First-principles data

| crystal | system | theory | remark | enthalpy at 298 K relative to the separated reactants [kJ/mol] |
|---|---|---|---|---|
| pre-reaction complex of the gas-phase protolysis W(CH3)4(NH2)2 + NH3 → W(CH3)3(NH2)3 + CH4 | spin multiplicity 1 | PW6B95-D3(BJ)//ωB97X-D3(BJ) | not checked against measurements | -37.0 |